DFT results

According to DFT-r2SCAN, In2Al5As6Sb (R3m) (-2.25% biaxial strain in the (0001) plane) has a volume of 24.4 Å³/atom. At the DFT-HSE06 level, hexagonal Ca3Al (#187) (remark: without LO-TO splitting) shows a highest zone-center phonon frequency of 239 cm-1. At the OFR2 level, tetragonal BaZr2As2 (#139) shows a density of states within about 0.2 eV of the Fermi level of 0.792 states/eV per atom. According to AM05, orthorhombic Hg4Se3S (#38) (-4.5% uniaxial strain along [010]) has a volume of 28.5 Å³/atom. According to DFT-PBEsol, delafossite YCuO2 (#166) (+2% uniaxial strain along [11-20], other dimensions held) has a static dielectric constant of 11.6. According to DFT-r2SCAN, orthorhombic Sr2AgAuCo2Si4 (#21) has a density of 6.469 g/cm³, a mean distance to the nearest neighbour of 2.628 Å, a lattice constant a of 5.989 Å, a lattice constant b of 10.15 Å, a lattice constant c of 5.995 Å and a mean distance from the Co site to its 4 nearest neighbours of 2.482 Å. According to DFT-r2SCAN, YFe2GeSi (I4mm) (remark: doubtful: it relaxed to a cell whose proportions differ from the given one's by over 8%) has a volume of 16.1 Å³/atom. According to r2SCAN+rVV10, orthorhombic Zn6STe5 (#21) has a hole mass (harmonic mean over directions) of 0.249 m_e. According to HSE12s, tetragonal Ni2AgIn (#123) (remark: without LO-TO splitting) has a highest zone-center phonon frequency of 217 cm-1. At the DFT-PBEsol level, LuScCu2O2S2 (P4mm) (remark: doubtful: two programs disagree under PBEsol) shows a mean electronic relative permittivity of 8.355 and a long-wavelength refractive index (mean over directions) of 2.890. At the PET-OMat-S (machine-learned potential) level, cubic Sr3PCl3 (#221) shows a bulk modulus of 34 GPa. According to DFT-PBEsol, monoclinic TlNaTeBr4Cl2 (#5) has a transverse speed of sound in a polycrystal of 0.975 km/s and an elastic Debye temperature of 101.0 K. According to BEEF-vdW, hexagonal NaBeBi (#194) has a volume of 25.5 Å³/atom. According to rigid-ion Morse (force field), thortveitite (Sc2Si2O7) (#12) (-0.5% uniaxial strain along [001]) has an energy relative to the unstrained cell of 0.167 meV/atom and a uniaxial stress, positive in tension of -0.940 GPa. At the DFT-PBEsol level, chalcopyrite-type ZnSiP2 (-0.8% uniaxial strain along [100]) shows a lowest optical phonon at the zone centre (negative if imaginary) of 100.8 cm⁻¹, a mean lattice thermal conductivity at 300 K of 27.36 W/(m K), a lattice thermal conductivity across the c axis at 300 K of 26.59 W/(m K), a lattice thermal conductivity along the c axis at 300 K of 28.88 W/(m K) and a mean lattice thermal conductivity at 300 K with a single isotope of each element of 28.35 W/(m K). According to WC, tetragonal BaSrCa2Sb2O (#107) has a hole mass (harmonic mean over directions) of 0.206 m_e.